CHGNet 0.3.0 (machine-learned potential) predicts that UFe₃B₂ [P6/mmm, #191] (+4.5% biaxial strain parallel to (0001), zero out-of-plane strain) has a strain energy Es of 55.34 meV per atom and an average in-plane stress (tensile positive) of 15.94 GPa.
MACE-MPA-0 (machine-learned potential) gives SiGe₄ [R3̄m, #166] (+2% biaxial strain parallel to (112̄0), zero out-of-plane strain) a strain energy Es of 9.937 meV per atom and an average in-plane stress (tensile positive) of 3.329 GPa.
PBEsol gives Zr₂₇O₄₉ [P3m1, #156] (+1.6% biaxial strain parallel to (112̄0), zero out-of-plane strain) a strain energy Es of 9.116 meV per atom and an average in-plane stress (tensile positive) of 7.629 GPa.
r²SCAN gives W₄Ru₂CoCu [Amm2, #38] (uniaxial strain ε = -1% along [001]) (remark: doubtful) a strain energy Es of 1.535 meV per atom.
r²SCAN+D3(BJ) gives CBrN [Pmmn, #59] (+1.6% biaxial strain parallel to (010), zero out-of-plane strain) a strain energy Es of 1.318 meV per atom and an average in-plane stress (tensile positive) of 0.559 GPa.
SevenNet-0 (machine-learned potential) predicts that copper iron sulfide [I4̄, #82] ([001] axis strained by +4.5%, remaining dimensions unchanged) has a strain energy Es of 6.869 meV per atom and a σ (uniaxial, tension positive) of 2.798 GPa.
MACE-MPA-0 (machine-learned potential) gives NbMoW5 [Cm] (+3% biaxial strain in the (001) plane) a strain energy Es of 41.31 meV per atom and an average in-plane stress (tensile positive) of 13.10 GPa.
r²SCAN predicts that Y3ZrRh4 [P4/mmm] (+1% biaxial strain in the (001) plane) (remark: doubtful) has a strain energy Es of 2.814 meV per atom.
MACE-MPA-0 (machine-learned potential) predicts that Ti₃Co₂Ni [C2/c, #15] ([001] axis strained by -2.25%, remaining dimensions unchanged) has a strain energy Es of 5.512 meV per atom and a σ (uniaxial, tension positive) of -5.978 GPa.
r²SCAN predicts that A15 Nb3Sn [Pm-3n] (+3% biaxial strain in the (001) plane) (remark: doubtful) has a strain energy Es of 19.02 meV per atom.
PET-MAD-S 1.6 (machine-learned potential) predicts that In₂ZnSiO₄ [C2/m, #12] (ε_biax = +4.5% in the (001) plane) has a strain energy Es of 45.50 meV per atom and an average in-plane stress (tensile positive) of 12.10 GPa.
PET-OMAD-S (machine-learned potential) gives Cu₅AuAg₂In₆Sn₂ [Fmm2, #42] (+2.4% biaxial strain parallel to (010), zero out-of-plane strain) a strain energy Es of 10.57 meV per atom and an average in-plane stress (tensile positive) of 3.517 GPa.